Simulation summary

r²SCAN run on amorphous In-Ga-Zn-O (In:Ga:Zn = 2:1:1), Ga atom (neighbours O at 1.83, 1.86 and 1.95 Å; H at 1.57 Å; nearest metal In at 3.02 Å; 1.57 Å from the defect) at interstitial H (charge -1; as H on metal; nearest metals Ga at 1.6 Å, Zn at 2.4 Å, In at 2.7 Å, In at 3.3 Å and In at 3.3 Å) (remark: such values missed their lab check; a learned potential made the glass; usually not the lowest form at this charge) finished: quadrupole coupling C_Q of ⁷¹Ga = -27.6 MHz, field-gradient asymmetry η = 0.75
LAK on r2SCAN geometries run on a-InGaZnO4 cooled at a rate of 3 × 10¹² K/s, Ga atom (bonded to 4 O at 1.79 to 1.87 Å), defect-free, quenched sample 5 (remark: such values missed their lab check; a learned potential made the glass) finished: quadrupole coupling C_Q of ⁷¹Ga = 21.5 MHz